Simulation summary

Calculations on the etch step (*O)2Si(OH)2 + HF(g) + HF(g) → (*O)SiF(OH)2 + *OH + HF(g) (HF breaking the Si-O back bond, with a second HF as the proton's relay) on OH-terminated α-quartz SiO2(0001) (9.7 geminal silanols/nm²) (surface area of 1.44 nm² per cell) with r²SCAN+rVV10 (remark: not checked against measurements) yield a co-adsorption energy of both molecules before reaction (negative if bound) of -1.17 eV, a reaction energy (from the separated reactants to the separated products) of 0.35 eV, a reaction energy (from the separated reactants to the separated products, at the best site found) of -0.29 eV and a reaction energy (from the separated reactants to the adsorbed products, before desorption) of -0.17 eV. With HSE06-D3(BJ)//r²SCAN+rVV10 with a CCSD(T) cluster correction, we obtain for the etch step (*Si)2(*SiCl)SiCl + H2O(g) + H2O(g) → (*Si)2(*SiCl)Si(OH) + HCl(g) + H2O(g) (H2O replacing Cl, with a second H2O as the proton's relay) on Si(100)-(2×1):Cl with one Cl per dimer atom (simulation cell of 1.18 nm²) (remark: not checked against measurements) a co-adsorption energy of both molecules before reaction (negative if bound) of -0.25 eV, a reaction energy (from the separated reactants to the separated products) of 0.14 eV, a reaction energy (from the separated reactants to the adsorbed products, before desorption) of -0.47 eV and a desorption energy of both gaseous products of 0.62 eV.